alpha-Al2O3 (space group R-3c), vacancy-Cl pair (VAl–ClO), charge -1, spin 1/2, about C1 symmetry, nucleus: Al with 6 O at 1.85 to 1.97 Å, 4.0 Å from the atom with the most spin by r2SCAN on HSE06 geometries => ²⁷Al quadrupolar coupling constant 2.08 MHz, Voronoi spin population of the atom 0.005 electrons
AlN, N vacancy (VN), charge -2, spin 1/2, about Cs symmetry, nucleus: Al with 4 N at 1.87 to 1.91 Å, 3.35 Å from the atom with the most spin, mean of 2 alike by r2SCAN on HSE06 geometries => ²⁷Al quadrupolar coupling constant -3.42 MHz, Voronoi spin population of the atom 0.004 electrons